With r²SCAN+rVV10, we obtain for monoclinic BiCe2Cs3Te6 [#12] a mean atomic volume of 41.6 Å^3/atom.
With r²SCAN+rVV10, we obtain for orthorhombic Sr3GeS4 [#25] a mean atomic volume of 25.9 Å^3/atom.
With r²SCAN+rVV10, we obtain for PdSnS3 [C2/m] a mean atomic volume of 23.3 Å^3/atom.
Calculations on trigonal TiPaScO6 [#163] with r2SCAN yield a mean atomic volume of 12.4 Å^3/atom.
With r2SCAN, we obtain for orthorhombic AuRh2Y6 [#71] a mean atomic volume of 25.3 Å^3/atom.
Calculations on triclinic VAg2RbBr8 [#2] with r²SCAN+rVV10 yield a mean atomic volume of 28.4 Å^3/atom.
With r2SCAN, we obtain for Sc5BTe4 [I4/m] a mean atomic volume of 23.8 Å^3/atom.
Calculations on trigonal CdCa2Cs3F9 [#164] with r2SCAN yield a mean atomic volume of 18.3 Å^3/atom.